| compound | space group | theory | interband ε2 (0.5 eV) | interband ε2 (0.75 eV) | interband ε2 (1 eV) | interband ε2 (1.25 eV) | interband ε2 (1.5 eV) | interband ε2 (2 eV) |
|---|---|---|---|---|---|---|---|---|
| Hf8Pd3In | P4/mmm | DFT-r2SCAN | 49 | 31 | 26 | 25 | 25 | 25 |